{"formula": "YPd3Au4", "sg": "No. 139", "case": "(100) slab, 4.1 Å film", "xc": "r2SCAN", "calculated bandgap energy [eV]": 0.0}
{"formula": "L12 Fe3Ni", "case": "(111) slab, 8.0 Å film", "xc": "r2SCAN", "remark": "doubtful: it includes the strain energy of another functional's geometry", "surface formation energy [J/m²]": 2.1}
{"formula": "MgSn5Te6", "sg": "C2/m", "xc": "HSE06", "calculated bandgap energy [eV]": 0.5}
{"formula": "VNi2Si3", "sg": "No. 115", "xc": "r2SCAN", "ΔEf [eV atom⁻¹]": -0.3}
{"formula": "α-RuP4", "sg": "P21/c", "case": "(010) surface, 4.7 Å film", "experiment": "bulk RuP4 (r, CdP4 type, P21/c): band gap 0.38 eV (powder, 300 to 500 K, thermal gap, twice the resistivity activation energy, resistivity vs temperature)", "xc": "HSE06", "calculated smallest direct gap [eV]": 1.006}
{"formula": "SrCu2SiS4", "sg": "I-42m", "case": "(100) surface, 15.3 Å film", "xc": "N12", "remark": "doubtful: it includes the strain energy of another functional's geometry", "surface formation energy [J/m²]": 0.3}
{"formula": "GdInO3", "sg": "No. 185", "case": "Cd dopant on an In site (Cd_In), 1 in 6", "xc": "r2SCAN", "net magnetic moment of the simulation cell (spin only) [μB]": 41, "largest local magnetic moment (spin contribution) [μB]": 6.749}
{"formula": "Y3AsS2", "sg": "No. 71", "case": "(100) slab, 3.9 Å film", "xc": "r2SCAN", "surface formation energy [J/m²]": 1.2}
{"formula": "Ir3Zn", "sg": "I4/mmm", "case": "Cd substituting for Zn, 1 in 8", "xc": "r2SCAN", "N(E) within ~0.4 eV of EF [states/eV per atom]": 0.589}
{"formula": "Ni2In3", "sg": "P-3m1", "case": "Ca substituting for In (6-fold site), 1 in 18", "xc": "PBEsol", "N(E) within ~0.4 eV of EF [states/eV per atom]": 0.354}
{"formula": "SnPtSSe3", "sg": "No. 156", "case": "neutral vacant Pt site (Va_Pt), 24-atom cell, from the pure elements", "xc": "optB88-vdW", "remark": "doubtful: it includes the strain energy of another functional's geometry", "formation enthalpy [eV]": 3.6}
{"formula": "MgCu2In", "sg": "No. 194", "xc": "HSE06", "N(E) within ~0.4 eV of EF [states/eV per atom]": 0.250}